First-principles data

rhombohedral AsB2BaBiO7 in R3 was studied in r2SCAN (remark: doubtful: the cell and its end members may not have kept one structure), where its E_mix (ref. BaAs2B2O7 and BaBi2B2O7, both R32) equals -4.701 meV per atom.